First-principles data

Calculations on CaV2F6 in Fddd with r²SCAN yield a maximum on-site magnetic moment of 2.22 Bohr magnetons, a J_s of 0.00 T and a min(E_non-FM) − E_FM of -114 meV per magnetic atom.
Calculations on Gd4C2H2Se in R-3m with HSE06 yield a calculated bandgap of 0.32 eV.
With r²SCAN+U, we obtain for Cr2TeO6 in P42/mnm a net magnetization of 0.00 Bohr magnetons per atom.
Calculations on Zn2Be3Si5N10 in P1 with r²SCAN yield a V/N of 9.1 Å3/atom.
Calculations on KCuF4 in I4/mcm with r²SCAN yield an energy required to liberate one F2 molecule of 1.65 eV per molecule and a first-step weight loss due to F2 release of 3.2 %.
Calculations on VBrCl in P3m1 with r²SCAN+rVV10 yield a net magnetization of 0.00 Bohr magnetons per atom.
With r²SCAN, we obtain for SrAgGe in Imm2 a density of 6.22 g cm⁻³, a cohesive energy of the solid of 3.35 eV/atom and a DOS at E_F of 0.30 per eV per atom.
Calculations on MnCr2O6 in P21 with r²SCAN+U yield a maximum on-site magnetic moment of 2.69 Bohr magnetons, a J_s of 0.96 T, a magnitude of the spin polarization at the Fermi level of 100 % and a min(E_non-FM) − E_FM of 27 meV per magnetic atom.
With an optimally tuned hybrid (PBE-based, with a spin-orbit correction), we obtain for Hg2AuS2F in C2 a calculated difference between the minimum direct gap and the fundamental gap with the optimally tuned hybrid functional of 0.09 eV.
With r²SCAN, we obtain for CuHf2N3 in R-3m a net magnetization of 0.00 Bohr magnetons per atom.
With r²SCAN, we obtain for CaCuAsF in P4/nmm a net magnetization of 0.00 Bohr magnetons per atom.
Calculations on KSCN (potassium rhodanide) in Cm with r²SCAN yield a density of 1.59 g cm⁻³, an energy relative to the most stable decomposition products of 74 meV per atom and a cohesive energy of the solid of 4.54 eV/atom. In the lab, KSCN (phase not stated) shows a density of 1.886 g/cm³ (287 K, orthorhombic).
Calculations on CdZnPN3 in P2_1 with HSEsol yield a formation energy of -0.40 eV/atom.
Calculations on RbTl2VS4 in I-42m with PBE yield a V/N of 29.7 Å3/atom.
With r²SCAN+U, we obtain for Li3Cr2O5 in P-1 a density of 4.03 g cm⁻³ and an energy relative to the most stable decomposition products of 26 meV per atom.
Calculations on Mg6SiSb2Te in Cmmm with PBE yield a density of 3.22 g cm⁻³, an energy relative to the most stable decomposition products of 118 meV per atom and a cohesive energy of the solid of 2.43 eV/atom.